Simulation summary

Crystal; Space group; Method; Result
Mn2SiMoC4; P3m1, No. 156; PBEsol; "aggregate shear-wave velocity V_S 3.285 km s⁻¹; Θ_D (elastic) 499.2 K"
GaCuO2; C2/m, No. 12; r2SCAN; maximum zone-centre vibrational frequency of the computational cell 727.5 cm-1